DFT results

[HSE06] tetragonal Ti₃Pt₅ intermetallic [P4/mmm], (110) slab, 11.7 Å slab: density of states within about 0.2 eV of the Fermi level = 0.495 states/eV per atom
[HSE06] tetragonal Ni₃InAl₂ intermetallic [P4/mmm], (110) slab, 8.3 Å slab (remark: doubtful: it includes the strain energy of another functional's geometry): surface energy = 1.47 J/m2
[r²SCAN] rhombohedral Co₄NiVS₈ (cobalt nickel vanadium sulfide) [R3m], neutral vanadium on the Co site (4-fold site), 28-atom cell, chemical potentials of the pure elements (remark: doubtful): formation energy = -0.70 eV
[SCAN+rVV10] monoclinic Pt₃Cu₄ intermetallic [C2/m], (100) slab, 10.4 Å slab (remark: doubtful: it includes the strain energy of another functional's geometry): surface energy = 2.11 J/m2